First-principles data

1. Ti4TaNb2Al9 (space group Pmmm, no. 47): PBE D(E) averaged from about 0.4 eV below to about 0.4 eV above EF 0.607 states/eV per atom
2. NbSi2 (niobium disilicide) (space group P3112, no. 151), point defect Ta_Nb, 1/9 substitution: r2SCAN D(E) averaged from about 0.4 eV below to about 0.4 eV above EF 0.299 states/eV per atom
3. Ti3NbAl2C2 (space group P3m1): PBEsol D(E) averaged from about 0.2 eV below to about 0.2 eV above EF 0.349 states/eV per atom
4. berlinite aluminum orthophosphate: r2SCAN effective mass of electrons 0.51 m₀
5. Ge3Si4 (space group Imm2): LDA calculated widest DOS gap near the Fermi level EF 0.316 eV, calculated E_LUMO − E_HOMO 0.316 eV
6. Ba2ZrTiO6 (space group Fm-3m): PBE K0 156 GPa
7. In2BrI(0 1 0) surface (space group Amm2, no. 38), 11.6 Å thick film: PBE ionization potential 4.89 eV
8. LiBiO3 (lithium bismuthate) (space group R-3c, no. 167): MACE-MPA-0+D3(BJ) (machine-learned potential) enthalpy of formation -1.43 eV/atom
9. ZrTiN2(11-20) surface (space group P-6m2, no. 187), 6.1 Å thick film: r2SCAN calculated Eg 0.00 eV
10. Mg2ZnO3 (space group P-3m1), neutral Zn vacancy, under +3% of biaxial strain in the (0001) plane ({111} on the underlying cubic axes), 24-atom cell, from the pure elements: PBEsol energy of formation 5.37 eV
11. Ca4TeSe3 (space group Pm-3m, no. 221): LDA Debye temperature derived from elastic moduli 324.8 K
12. MgSc2Ga2 (space group P4/mbm), (100) surface, 7.2 Å film: r2SCAN D(E) averaged from about 0.2 eV below to about 0.2 eV above EF 0.867 states/eV per atom